Formula  Symmetry  Theory  Remark  Rb2CrF6–K2CrF6 mixing energy (Fm-3m endmembers as reference) [meV/atom]
KRbCrF6  F-43m  PBE+U  doubtful: it includes the strain energy of another functional's geometry  3.222